First-principles data

compound & symmetry & system & method & remark & hole mass (harmonic mean over directions) [m_e] \\
\hline
rhombohedral Pb$_{2}$BiTaO$_{6}$ & R-3, rhombohedral & - & LDA & doubtful & 0.495 \\
double perovskite MgLa$_{2}$TiO$_{6}$ & - & pressure: 12 GPa & PBE & - & 1.128 \\